Crystal  System  Method  Remark  Result
an adlayer of atomic N on Si-terminated C54-TiSi2(111)  1.36 nm² cell  RPBE//rev-vdW-DF2  not checked against measurements  mean formation energy per adsorbate (0.7 per nm², against N2(g)) -0.70 eV; mean formation energy per adsorbate (2.2 per nm², against N2(g)) -0.80 eV; mean formation energy per adsorbate (4.4 per nm², against N2(g)) -0.83 eV
(CH3)3CN adsorbed on Mo(321)  1.11 nm² cell  rev-vdW-DF2  not checked against measurements; a forced packing, past saturation  mean formation energy per adsorbate (5.4 per nm², against CH4(g), NH3(g) and H2(g)) 2.23 eV